Computed values

C12H28NiP2Se4 in P21/c, at 4.5 GPa; DD-RSH-CAM; calculated minimum direct band gap: 5.276 eV